Calculated properties

- thermal ALD of ZrSi2 on Si-terminated ZrSi2(021) (axes c < a < b) from ZrCpCl3, then SiH3N(CH3)2, doses: 10 Pa for 2 s then 100 Pa for 10 s, with 5 s purges: a mean-field microkinetic model on optB88-vdW//rev-vdW-DF2 (worse than guessing on published processes) (remark: this model missed its lab check; the model has no sink for the precursor's carbon, so any that stays limits growth; saturation is unsure, as dense layers rebuild the surface; no growth of ZrSi2, with solid C favoured; that may be false, as this functional puts deposition too far uphill) net Si growth per cycle at 400 °C 0.0055 atoms/nm², net Zr growth per cycle at 400 °C 0.00 atoms/nm²
- rutile (TiO2), ruthenium-on-titanium substitution, charge +3, spin 1/2, about Cs symmetry, nucleus: O with 3 Ti at 1.84 to 2.01 Å, 4.6 Å from the atom with the most spin, mean of 4 alike: r2SCAN on HSE06 geometries (remark: in a test radical the isotropic part was over 25% off the all-electron value) a_iso(¹⁷O) -1.08 MHz, uniaxial hyperfine constant b of the oxygen-17 nucleus (A∥ = a + 2b) -0.62 MHz
- breaking of the Si-O bond of Si(NH2)(OH)2-OSiH3 by a pair of HF in water (silicon oxynitride cluster model), 3 further explicit waters, etchant at 1 mol/L, its parts already together, associative path: LC-ωPBE-D3(BJ)/SMD//B3LYP-D4 (remark: this method missed its lab check; probably overstates the barrier, as another protonated group would leave first) largest free energy barrier at 25 °C measured from the reactants or any preceding minimum 42.7 kJ/mol, log10(k_Eyring/s⁻¹) per bond at 25 °C with 1 mol/L pre-associated etchant 5.3
- amorphous In-Ga-Zn oxide (In:Ga:Zn = 3:2:1), 12 Zn atoms, defect-free, quenched sample 6: DFT-r2SCAN (remark: not checked against measurements; a learned potential made the glass) initial-state Zn 1s XPS shift (std. dev. over atoms) 0.24 eV, minimum initial-state Zn 1s binding energy shift relative to the mean -0.49 eV, maximum initial-state Zn 1s binding-energy shift relative to the mean over these atoms 0.31 eV
- amorphous indium zinc oxide with an atomic In:Zn ratio of 1:1, O atom (bonded to 3 In and 1 Zn at 2.05 to 2.22 Å), defect-free, quenched sample 6: LAK on r2SCAN geometries (remark: such values missed their lab check; a learned potential made the glass; the sign means little, as η is near 1) ¹⁷O C_Q -2.82 MHz
- amorphous silicon oxycarbide with 9% C and no H (modelled as Si42C10O64), reaction Si-O + HBr → Si-Br + H-O of one molecule with one Si-O bond, at one 1.66 Å bond picked as typical, with the attacked Si bonded to 3 O and 1 C, and the leaving O to 2 Si at an angle of 129° to the bond, with the molecule beside it, before it reacts: r2SCAN+rVV10 (remark: the glass is a bond-switching model) leaving-group distance d(Si–O_lg) at the attacked Si 1.65 angstrom, separation between the Si under attack and the incoming molecule's Br 4.60 angstrom, interatomic distance between the reacting molecule's Br and the migrating H 1.43 angstrom, leaving O–transferred H separation 3.34 angstrom
- W(110) slab, initially bare, with N surface coverage of 3.5 atoms per square nanometre, 0.85 nm² cell: r2SCAN+rVV10 (remark: from a provisional projection) pre-modification mean ICOHP of the W-W back bonds that survive, at surface W that becomes bonded to 1 added N -2.60 eV, mean ICOHP of remaining tungsten–tungsten back bonds after the modification at surface W attached to 1 added N -2.36 eV
- gaseous PdCp, name: (cyclopentadienyl)palladium: binary-encounter-Bethe (BEB) theory on G0W0 levels//ωB97X-D3(BJ) (remark: not checked against measurements; a structure keeps a stray imaginary mode) total ionization cross section at an incident electron energy of 50 eV 19.5 Å², total ionization cross section at an incident electron energy of 70 eV 20.3 Å², total ionization cross section at an incident electron energy of 100 eV 19.7 Å², total ionization cross section at an incident electron energy of 200 eV 15.7 Å², total ionization cross section at an incident electron energy of 500 eV 9.34 Å², total ionization cross section at an incident electron energy of 1000 eV 5.69 Å²
- F-terminated monoclinic HfO2(001) (7.6 bridging F/nm²), Cl atom (bonded to Hf of the surface) of reacted SiCl4 (split into Cl3Si (on Hf and O) and Cl (on Hf)), coverage 0.95 per nm²: PBEsol ΔSCF on r2SCAN+rVV10 geometries (remark: its lab check passed, but had no case like this; one of several forms of this termination; the surface is metastable, as it has a lower form; other products may be lower) E_B(Cl 2p3/2) (adsorbate-free surface E_vac = 0, calibrated to one experimental line) 203.69 eV
- H-precovered AlN(0001), reaction H2O(g) + H* → OH* + H2(g) (exchange with a surface group; the molecule's H atom bonds to the surface group's H atom, and the rest of the molecule stays on the surface) at a surface Al atom, H on three top atoms in four, 1.00 nm² cell: rev-vdW-DF2//r2SCAN+rVV10 (remark: not checked against measurements) pre-reaction adsorption energy, negative when bound -1.97 eV, energy change on going from the separated reactants to the separated products -1.65 eV, reaction energy from separated reactants to adsorbed products, before desorption -1.65 eV, E_des of the gaseous product 0.00 eV
- homogeneous gas-phase protolytic reaction between SiH(CH3)3 and HBr producing SiHBr(CH3)2 and CH4: r2SCAN-D4//ωB97X-D3(BJ) (remark: the same calculation in ωB97M-V missed its lab check on activation energies) enthalpy of the singlet transition state relative to the separated reactants at 298 K 121.0 kJ/mol
- CH3 adsorbed on Mo(321) precovered with 3.0 (CH3)3CN per nm², 1.67 nm² cell: RPBE//rev-vdW-DF2 (remark: the same calculation in rev-vdW-DF2 missed its lab check on clean surfaces; the layer has a lower arrangement that the search missed; the search may have missed a lower arrangement of the layer) E_ads (negative if bound) -1.89 eV
- C diffusion along the Σ11 (332)[1-10] symmetric tilt grain boundary in fcc Cu: DFT-PBEsol (remark: the same calculation in r2SCAN missed its lab check) energy difference between substitutional C and the most stable state of C there 0.96 eV, relative energy of interstitial C, referenced to the most stable C state there 0.00 eV
- Si(100)-(2×1) with the dangling bond of each dimer atom saturated by H, band of the C-C stretch of CH3 bonded to C (mixed with the C-C stretch of CH bonded to two C; the higher in wavenumber of 2 such; 2 modes per cell) at the reacting site after the step Si-H* + Ir(acac)3 → Si-Ir(acac)2* + Hacac, 1.2 nm² cell: DFT-PBEsol (remark: not checked against measurements; the product may have lower forms) infrared band strength per cell for out-of-plane polarisation 1.7 km/mol
- diffusion of the O self-interstitial along the (10-14) twin boundary in corundum Al2O3, charge 0: DD-PBE0 (remark: the same calculation in r2SCAN missed its lab check) ΔE_seg (reference: same defect in bulk Al2O3, negative = segregation favored) -2.16 eV
- F-43m BP with [Si_P] = 2.7×10²¹ cm⁻³ (6.25% of P sites), periodic array of neutral dopants, at the undoped r2SCAN lattice, no spin-orbit coupling: DFT-r2SCAN (remark: not checked against measurements) E_VBM − E_F (pristine host, rigid bands, equal hole concentration) 0.552 eV, rigid-band density of states at the Fermi level of the undoped host at the same hole concentration 7.8e+21 per eV per cm³
- cubic Sc2O3 in Ia-3, N on O's site next to Zr on Sc's site, charge -2, on the Sc site with 6 O at 2.08 to 2.16 Å, atom: Zr with 5 O at 2.08 to 2.38 Å and 1 N at 2.10 Å, part of the defect: r2SCAN ΔSCF (remark: such values missed their lab check, which had only other elements) Zr 3d binding energy minus that of zirconium substituting for scandium in charge state +1 -2.64 eV, initial-state Zr 3d binding-energy shift with respect to the Zr_Sc defect with charge +1 -1.82 eV, final-state relaxation contribution to the Zr 3d BE shift (reference: Zr on the Sc sublattice at charge +1) -0.82 eV
- wurtzite GaN, boron-on-gallium substitution paired with an arsenic-on-nitrogen substitution, charge +2, C1 symmetry, atom: the defect's B, with 3 N and 1 As as neighbours: DFT-r2SCAN highest single-atom vibrational wavenumber with all other atoms frozen 785 cm⁻¹, single-atom vibrational frequency along the axis of intermediate stiffness with all other atoms frozen 781 cm⁻¹, Einstein wavenumber along the softest principal axis (all other atoms fixed) 563 cm⁻¹
- step in which adsorbed CHCHCHCHCH and adsorbed O react to give adsorbed CHCHCCHCH and adsorbed OH on Rh(100): RPBE//rev-vdW-DF2 (remark: not checked against measurements) ΔE of reaction with adsorbates at infinite separation -0.56 eV
- amorphous gallium zinc oxide with an atomic Ga:Zn ratio of 1:1, O atom (bonded to 1 Ga and 3 Zn; 3.13 Å from the defect) at an O vacancy holding one H (charge -1; as H on metal; the missing O was bonded to 2 Ga and 1 Zn; nearest metals Ga at 1.2 Å, Ga at 1.8 Å, Zn at 2.1 Å, Ga at 3.4 Å and Ga at 3.7 Å): LAK on r2SCAN geometries (remark: such values missed their lab check; a learned potential made the glass; metals trap two of the electrons) ¹⁷O C_Q 2.17 MHz
- ordered Hf0.5Zr0.5O2 in Pc, silicon-on-hafnium substitution paired with a nitrogen-on-oxygen substitution, polar orthorhombic phase, Hf and Zr in alternate (001) planes, charge +3, at a 3-fold site of O, C1 symmetry, atom: the defect's Si, with 4 O and 1 N as neighbours: DFT-r2SCAN on-site IFC along the stiffest principal axis (rest of the lattice fixed) 40.9 eV/Å², on-site IFC (intermediate axis, other atoms fixed) 31.1 eV/Å², on-site IFC (softest axis, other atoms fixed) 22.4 eV/Å²
- isolated slab with 6 metal-atom layers built from bulk P21/c ZrO2 in the (001) orientation, 2×1 cell, bare, doped with 1 La for Zr and 1 F for O per 54 Å² cell, dopants in the second cation layer: PBEsol on r2SCAN+rVV10 geometries (remark: the same calculation in r2SCAN+rVV10 missed its lab check) La segregation energy with respect to the middle of the slab (negative values favour segregation) -0.399 eV per La
- tetragonal AlTiN2 in I41/amd, chromium interstitial migration, an ordered alloy: PBEsol on r2SCAN geometries (remark: not checked against measurements) migration energy along [001] 0.39 eV, 3D migration barrier 0.65 eV, transition-state solution energy of Cr, highest saddle, vs. elemental bulk Cr 8.55 eV
- elementary step Si3H8* → SiH3SiHSiH3* + H* on the Si-terminated (10-12) surface of TaSi2 at a preadsorbed Si coverage of 11.8 nm⁻², 1.53 nm² cell: harmonic transition-state theory on rev-vdW-DF2 (remark: this method missed its lab check on clean surfaces' barriers) log10 k_f(200 °C) in s⁻¹ 7.1, log10 k_f(300 °C) in s⁻¹ 8.0, log10 k_f(400 °C) in s⁻¹ 8.5, lg(k_rev/s⁻¹) at 300 °C, site-normalised, unit coverages -1.9, log10 of the reactive sticking probability at 300 °C -3.2
- H interstitial in amorphous In-Ga-Zn-O (In:Ga:Zn = 1:3:6), 154-atom sample no. 3: HSE06 (relaxed in HSE06) + transition-state theory with r2SCAN prefactors (remark: a learned potential made the glass; the activation energy is too high, to judge by measurements) base-10 logarithm of the diffusivity prefactor D_0 in cm²/s in the +1 charge state, 100–400 °C -1.8
- O migration toward the Si-terminated (011) face of IrSi from below, axes b < a < c, the most weakly bound atom of an adsorbed layer of 5.1 O atoms/nm² (4 per cell), with the others left on the surface, from its most stable site 2.15 to 4.3 Å deep to that up to 2.15 Å deep: BEEF-vdW on rescaled rev-vdW-DF2 geometries (remark: not checked against measurements; the layer reconstructs the surface, and other reconstructions may be lower; a whole plane shifted sideways, so it may depend on the slab's size; metastable, as a structure with another adatom moved lies lower; the saddle leads to a state with a displaced host atom; the saddle leads to a state with another adatom moved; not the effective barrier, as the route passes a lower minimum that would trap the atom) transition-state energy relative to the initial state, excluding zero-point energy 0.71 eV
- C on Se's site beside a vacancy of Se across the layer in free-standing monolayer 2H-MoSe2: rev-vdW-DF2 (remark: not checked against measurements) E_b (energy released on pairing) for neutral defects 1.17 eV
- bare ZrN(100), ordered monolayer of the carboxylic acid C9H18O2 (R-COOH → RCOO* + ½ H2, R = octyl), 3.82 molecules per nm², 2 per cell: optB88-vdW on rev-vdW-DF2 geometries (remark: this kind of calculation missed its lab check; such changes were mostly too negative; noisy by about 0.05 eV) work function shift ΔΦ on coating 0.20 eV
- bulk solid phase of SnF4 in I4/mmm, etch reaction SnF4(s) + 3 HNMe2(g) → SnF(NMe2)3(g) + 3 HF(g): rev-vdW-DF2//r2SCAN+rVV10 (remark: only r2SCAN+rVV10 has a lab check's verdict) overall reaction energy per removed atom 2.84 eV
- am-InGaZnO4, O atom (bonded to 2 In and 2 Ga; 3.07 Å from the defect) at interstitial H (charge +1; as a hydroxyl; nearest metals Ga at 2.5 Å, Ga at 2.5 Å, In at 2.8 Å, In at 2.8 Å and Ga at 3.2 Å): LAK on r2SCAN geometries (remark: such values missed their lab check; a learned potential made the glass; includes a lasting rearrangement of the glass) ¹⁷O C_Q -1.29 MHz
- amorphous gallium zinc oxide with an atomic Ga:Zn ratio of 5:1, O atom (of a hydroxyl; neighbours Ga at 1.84 Å (which has 4 O), Ga at 1.89 Å (5 O); H at 1.044 Å; 1.04 Å from the defect) at interstitial H (charge +1; as a hydroxyl; nearest metals Ga at 2.3 Å, Ga at 2.4 Å, Zn at 2.4 Å, Ga at 2.7 Å and Ga at 2.8 Å): LAK with a full core hole on r2SCAN geometries (remark: such values missed their lab check; a learned potential made the glass) chemical shift of the O K absorption edge onset vs. the same atom with the defect absent 1.61 eV, O K-edge XAS centroid shift vs. the same atom in the defect-free structure 1.48 eV
- a-In–Ga–Zn–O with cation ratio In:Ga:Zn = 10:1:1, O atom (bonded to 4 In; 3.88 Å from the defect) at an O vacancy (charge +2; the missing O was bonded to 2 In and 1 Ga; nearest metals Ga at 2.1 Å, In at 2.4 Å, In at 2.4 Å, Zn at 2.9 Å and In at 3.5 Å): HSE06 on r2SCAN geometries (remark: such values missed their lab check; a learned potential made the glass; the sign means little, as η is near 1) ¹⁷O C_Q 2.79 MHz